At the PBEsol level, diffusion of the W self-interstitial along the (103)[010] symmetric tilt grain boundary in C11b WSi2 (remark: not checked against measurements) shows a defect formation energy at the boundary minus that of the same defect in bulk WSi$_2$ of -3.24 eV.